| Formula | Symmetry | Theory | Average Bader charge of Mg [e] | Average Bader charge of H [e] | Average Bader charge of Cl [e] | Average Bader charge of O [e] |
|---|---|---|---|---|---|---|
| Mg(ClO₄)₂·4H₂O | C2/m | r2SCAN+rVV10 | 1.79 | 0.64 | 3.38 | -1.14 |